DFT results

r2SCAN+rVV10 run on PdPt3Se8 (space group R-3m, No. 166) finished: mean Bader charge (Pd) = 0.32 e, mean Bader charge (Pt) = 0.18 e, mean Bader charge (Se) = -0.11 e
r2SCAN+rVV10 run on BiPd2Sr2 (space group Immm, No. 71) finished: mean Bader charge (Sr) = 1.35 e, mean Bader charge (Pd) = -0.96 e, mean Bader charge (Bi) = -0.78 e
r2SCAN meta-GGA run on NaLi2HgF8 (space group P2/m) finished: mean Bader charge (Na) = 0.91 e, mean Bader charge (Li) = 0.92 e, mean Bader charge (Hg) = 1.83 e, mean Bader charge (F) = -0.57 e
r2SCAN meta-GGA run on Ti5RhSb2 (space group I4/mcm) finished: mean Bader charge (Ti) = 1.08 e, mean Bader charge (Rh) = -1.90 e, mean Bader charge (Sb) = -1.75 e
r2SCAN meta-GGA run on InRhSc (space group P-62m, No. 189) finished: mean Bader charge (Sc) = 1.55 e, mean Bader charge (Rh) = -1.45 e, mean Bader charge (In) = -0.11 e
r2SCAN meta-GGA run on F7H5K2 (space group P21/c, No. 14) finished: mean Bader charge (K) = 0.92 e, mean Bader charge (H) = 0.74 e, mean Bader charge (F) = -0.79 e
r2SCAN meta-GGA run on F9HgRb3Zn2 (space group P-3m1, No. 164) finished: mean Bader charge (Rb) = 0.91 e, mean Bader charge (Hg) = 1.31 e, mean Bader charge (Zn) = 1.52 e, mean Bader charge (F) = -0.78 e
r2SCAN meta-GGA run on CaLa5Au6 (space group Immm) finished: mean Bader charge (Ca) = 1.38 e, mean Bader charge (La) = 1.51 e, mean Bader charge (Au) = -1.49 e